Calculated properties

Calculations on the (100) surface of Ti$_2$Nb$_3$Ru$_5$ in C2/m, monoclinic (12.9 Å thick film) with PBEsol yield an electronic density of states near the Fermi level (within about 0.2 eV) of 0.767 states/eV per atom.
Calculations on Sc$_3$Ru$_2$IrAl$_3$ in P$\bar{6}$2m, hexagonal with HSE06 yield an electronic density of states near the Fermi level (within about 0.2 eV) of 0.523 states/eV per atom.
Calculations on a (111)-oriented slab of AuGa$_2$ (thickness ~10 Å, Zn replacing the outermost Ga atoms) with PBEsol yield an electronic density of states near the Fermi level (within about 0.2 eV) of 0.372 states/eV per atom.
With SCAN+rVV10, we obtain for ZrInSb$_2$ in Amm2, orthorhombic an electronic density of states near the Fermi level (within about 0.2 eV) of 0.301 states/eV per atom and a mean Fermi velocity ⟨v$_F$⟩ of 7.252 10⁵ m/s.
Calculations on the (100) surface of Hf2TaSi2 in P4/mbm (13.6 Å film) with r2SCAN yield an electronic density of states near the Fermi level (within about 0.2 eV) of 0.629 states/eV per atom.
With LDA, we obtain for the (101) surface of Ti5Se4 in I4/m (12.9 Å film) an electronic density of states near the Fermi level (within about 0.2 eV) of 0.960 states/eV per atom.
Calculations on the (11$\bar{2}$0) surface of WC-type RuB (7.1 Å thick film) with HSE06 yield an electronic density of states near the Fermi level (within about 0.2 eV) of 0.253 states/eV per atom.
With LDA, we obtain for a (11$\bar{2}$0)-oriented slab of PdAgSn$_2$ (ca. 10 Å thick) an electronic density of states near the Fermi level (within about 0.2 eV) of 0.439 states/eV per atom.
With r²SCAN+D3(BJ)-ATM, we obtain for the (11$\bar{2}$0) surface of HfZrNb$_2$N$_4$ in P3m1, trigonal (4.6 Å thick film) an electronic density of states near the Fermi level (within about 0.2 eV) of 0.579 states/eV per atom.
With PBEsol, we obtain for the (110) surface of Pt4PdZn5 in P4/mmm (4.0 Å film) an electronic density of states near the Fermi level (within about 0.2 eV) of 0.388 states/eV per atom.
Calculations on a (100)-oriented slab of ScAuAg (thickness ~9 Å, Cu replacing the outermost Ag atoms) with r2SCAN yield an electronic density of states near the Fermi level (within about 0.2 eV) of 0.508 states/eV per atom.
With r2SCAN, we obtain for a (100)-oriented slab of Pt$_2$Pd$_2$Sn (film thickness ca. 9 Å, Miller indices {100} in the underlying tetragonal lattice, Ni substitution at the outermost Pd positions) an electronic density of states near the Fermi level (within about 0.2 eV) of 0.634 states/eV per atom, a spin polarization around the Fermi energy of -30.61 % and a largest atomic spin magnetic moment of 1.096 μ_B.
Calculations on Pd3NiCu2 in P4/mmm with HSE06 yield an electronic density of states near the Fermi level (within about 0.2 eV) of 0.370 states/eV per atom, a spin polarization around the Fermi energy of -54.08 % and a largest atomic spin magnetic moment of 1.179 μ_B.
With r²SCAN+D4, we obtain for InBi$_2$Te$_4$ in R$\bar{3}$m, rhombohedral an electronic density of states near the Fermi level (within about 0.2 eV) of 0.472 states/eV per atom.
With r2SCAN, we obtain for the (110) surface of Zr4Ag in I4/m (10.0 Å film) an electronic density of states near the Fermi level (within about 0.2 eV) of 1.294 states/eV per atom.
Calculations on the (11$\bar{2}$0) surface of Ti$_6$GaC in R$\bar{3}$, rhombohedral (3.9 Å thick film) with PBEsol yield an electronic density of states near the Fermi level (within about 0.2 eV) of 1.235 states/eV per atom.